DFT results

- Al2 Pt3 Sr1 (No. 191), (0001) single crystal, in-plane transport perpendicular to [11-20], fully diffuse surface scattering (p = 0): PBEsol + a Boltzmann size-effect model (remark: not checked against measurements; its bulk resistivity comes from a calculation that missed its lab check; the lattice has imaginary phonons at 295 K in one or more functionals) square-wire resistivity at 295 K (5 nm wide) 109 μΩ cm, square-wire resistivity at 295 K (10 nm wide) 66.5 μΩ cm, square-wire resistivity at 295 K (20 nm wide) 45.4 μΩ cm